We ran r2SCAN meta-GGA on the complex formed by hafnium substituting for yttrium and zirconium substituting for yttrium in cubic Y2O3 (space group Ia-3, cubic) (charge state 0, at the Y site coordinated by 6 O at 2.25–2.33 Å) (remark: such values missed their lab check, which had only other elements) and found that its Y 3d XPS binding energy shift from the pristine host (initial-state approximation, one atom 2.9 Å away from the defect center) is 0.21 eV, its Y 3d XPS binding energy shift from the pristine host (initial-state approximation, one atom 4.9 Å away from the defect center) is 0.15 eV and its Y 3d XPS binding energy shift from the pristine host (initial-state approximation, one atom 5.0 Å away from the defect center) is 0.07 eV.